Simulation summary

Within r²SCAN, ZrAsTe in #71 is found to have a DOS at EF of 0.12 per eV per atom.

Within r²SCAN+U shifted to the HSE06 gap, K₂MnSn₃O₈ in #160 is found to have a static refractive index n(0) of 1.74, a high-frequency dielectric constant of 3.04, a real part of the complex refractive index at 589 nm of 1.78, a long-wavelength refractive-index anisotropy of 0.095, a birefringence (λ = 589 nm) of 0.110 and an absorption threshold for vertical transitions at α = 1 μm⁻¹ of 4.21 eV.

Within HSE, Gd₃MgAlS₇ in #173 is found to have a computed min. direct gap of 3.82 eV.

Zn₂Pd₃O₈ in #12 was studied in r²SCAN, where its cell volume per atom equals 11.2 Å3/atom.

Cu2CdGeSe2S2 in Fmm2 was studied in r²SCAN, where its second-order elastic constant C44 equals 35.7 GPa, its second-order elastic constant C55 equals 36.7 GPa and its second-order elastic constant C66 equals 16.3 GPa.

Within r²SCAN, Zr6NbAl5 in P2/m is found to have an average Zr Bader charge of 0.81 e, an average Nb Bader charge of -0.60 e and an average Al Bader charge of -0.85 e.

LaNiIrAl₅ in #44 was studied in r²SCAN, where its ε″ (interband, 3 eV) equals 13 and its ε″ (interband, 5 eV) equals 9.1.

LaRhGe in #14 was studied in r²SCAN, where its electron occupation of the 5d subshell per lanthanum atom equals 2.0, its occupied La 5d band center relative to the Fermi level equals -2.56 eV, its electron occupation of the 4f subshell per lanthanum atom equals 0.2, its occupied La 4f band center relative to the Fermi level equals -1.87 eV, its electron occupation of the 4d subshell per rhodium atom equals 8.4 and its occupied Rh 4d band center relative to the Fermi level equals -2.75 eV.

KInSe₂ in #15 was studied in r²SCAN+rVV10 shifted to the HSE06 gap, where its computed onset–gap separation (E_onset − E_gap) equals 0.05 eV, its absorption threshold for vertical transitions at α = 10 μm⁻¹ equals 3.39 eV, its direct absorption coefficient at 589 nm equals 0.00 per μm and its maximum theoretical PV efficiency for a 0.5-micrometer-thick absorber (direct absorption only) equals 10.5 %.

Ti₂MnGe₂ in #127 was studied in r²SCAN, where its magnitude of the Mn quadrupole coupling constant equals 2.57 MHz, its Mn NQR frequency ν_NQR (highest line) equals 0.772 MHz, its EFG tensor eigenvalue Vzz for Ge equals 6.67 ×10²¹ V/m², its (Vxx − Vyy)/Vzz at the Ge site equals 0.73, its magnitude of the Ge quadrupole coupling constant equals 31.6 MHz and its Ge NQR frequency ν_NQR (highest line) equals 5.04 MHz.

Li₅RhO₄ in #10 was studied in HSE, where its computed E_gap equals 3.34 eV.

stannite-type copper magnesium tin sulfide was studied in r²SCAN, where its second-order elastic constant C11 equals 92.3 GPa, its second-order elastic constant C12 equals 63.6 GPa, its second-order elastic constant C13 equals 59.5 GPa, its second-order elastic constant C33 equals 92.2 GPa, its second-order elastic constant C44 equals 35.9 GPa and its second-order elastic constant C66 equals 41.5 GPa.

Mg₂Ag₉In in #123 was studied in r²SCAN, where its ε″ (interband, 0.5 eV) equals 94, its ε″ (interband, 0.75 eV) equals 25, its ε″ (interband, 1 eV) equals 9.7, its ε″ (interband, 1.25 eV) equals 4.7, its ε″ (interband, 1.5 eV) equals 2.8 and its ε″ (interband, 2 eV) equals 3.4.

Ba₈Rh₃Pt in #166 was studied in r²SCAN+rVV10, where its electron occupation of the 5p subshell per barium atom equals 6.0, its occupied Ba 5p band center relative to the Fermi level equals -13.72 eV, its electron occupation of the 4d subshell per rhodium atom equals 9.1, its occupied Rh 4d band center relative to the Fermi level equals -1.49 eV, its electron occupation of the 5d subshell per platinum atom equals 9.5 and its occupied Pt 5d band center relative to the Fermi level equals -2.82 eV.

Within HSE, FeTe₂O₅ in #33 is found to have a largest absolute integrated magnetization in any Fe atomic sphere of 3.48 μ_B.

YTi2Rh3 in P4/mmm was studied in r²SCAN, where its second-order elastic constant C11 equals 237 GPa, its second-order elastic constant C12 equals 117 GPa, its second-order elastic constant C13 equals 115 GPa, its second-order elastic constant C33 equals 285 GPa, its second-order elastic constant C44 equals 44.5 GPa and its second-order elastic constant C66 equals 53.4 GPa.

Within r²SCAN, CeCuSe2 in P21/c is found to have a conduction-band effective mass of 6.60 m0.

Within r²SCAN, CoNb₂S₄ in #58 is found to have a Co 3d PDOS at EF (states/eV/Co atom) of 0.61, a Nb 4d PDOS at EF (states/eV/Nb atom) of 0.21 and a S 3p PDOS at EF (states/eV/S atom) of 0.056.

Within r²SCAN, La2MgZn4Si3 in P-4m2 is found to have an unscreened Drude ħω_p of 2.66 eV, a minimum unscreened plasma energy over polarizations of 2.28 eV, a lowest volume plasmon energy Ep of 14.00 eV, a fraction of incident sunlight absorbed by an opaque specimen of 44 %, a T_vis of a 10 nm film of 20 % and a hyperbolic bandwidth of 0.00 eV.

Pd₁₄AuGe in #38 was studied in r²SCAN, where its computed band gap including spin-orbit coupling equals 0.00 eV.

K₂NaZnH₅ in #140 was studied in r²SCAN, where its electron DOS mass mde equals 0.53 m0, its effective density of states in the conduction band at 300 K equals 9.8e+18 per cm³, its E_CB2 − E_CB1 equals 1.08 eV, its mh* equals 8.0 m0, its hole DOS effective mass equals 6.4 m0 and its effective density of states in the valence band at 300 K equals 4.1e+20 per cm³.

Within r²SCAN, B2 HoMg is found to have a DOS at EF of 1.21 per eV per atom.

Within r²SCAN, SrAg₃Al in #63 is found to have an E_form of -0.20 eV atom⁻¹.

Pr₇Ni₃ in #186 was studied in r²SCAN, where its electron occupation of the 5d subshell per praseodymium atom equals 2.3, its occupied Pr 5d band center relative to the Fermi level equals -1.36 eV, its electron occupation of the 3d subshell per nickel atom equals 8.9 and its occupied Ni 3d band center relative to the Fermi level equals -1.93 eV.

C16H21NO2 in P21 was studied in r²SCAN+rVV10, where its shortest C–H bond length equals 1.08 Å, its shortest C–O bond length equals 1.21 Å, its distance between nearest carbon atoms equals 1.39 Å and its shortest C–N bond length equals 1.46 Å.

Within r²SCAN, V3Al in P4/mmm is found to have an ε″ (interband, 3 eV) of 20 and an ε″ (interband, 5 eV) of 8.7.

ErP₃O₉ in #9 was studied in r²SCAN shifted to the HSE06 gap, where its refractive index along the b axis at 589 nm equals 1.56, its refractive index approximately perpendicular to (001) at a wavelength of 589 nm equals 1.56 and its refractive index at 589 nm in a direction 6° from the a axis equals 1.57.

Within r²SCAN, Rb5Au2Te in I4/mcm is found to have an electron occupation of the 5p subshell per tellurium atom of 5.3 and an occupied Te 5p band center relative to the Fermi level of -2.72 eV.

Y₆In₃O in #36 was studied in r²SCAN, where its average Y Bader charge equals 1.27 e, its average In Bader charge equals -2.03 e and its average O Bader charge equals -1.51 e.

C₈H₁₄S₄ in #2 was studied in r²SCAN+rVV10, where its CB effective mass me* at 22° from the a* direction equals 1.7 m0, its electron effective mass at 14° from the c axis equals 2.4 m0 and its effective electron mass at 2° to the b* axis equals 49 m0.

Gd₄Si₃S₁₂ in #161 was studied in HSE, where its computed min. direct gap equals 3.08 eV.

LiBi₃S₅ in #12 was studied in r²SCAN, where its E_form equals -0.62 eV atom⁻¹.